{"compound": "low-density non-crystalline InGaZnO₄ (mass density 4.75 g/cm³)", "system": "O atom (bonded to 2 In and 1 Zn; 3.57 Å from the defect) at interstitial H (charge -1; as H on metal; nearest metals In at 1.8 Å, Ga at 3.0 Å, Ga at 3.0 Å, In at 3.0 Å and Zn at 3.1 Å)", "method": "HSE06 on r2SCAN geometries", "remark": "such values missed their lab check; a learned potential made the glass; usually not the lowest form at this charge", "¹⁷O quadrupolar coupling constant C_Q [MHz]": 4.79}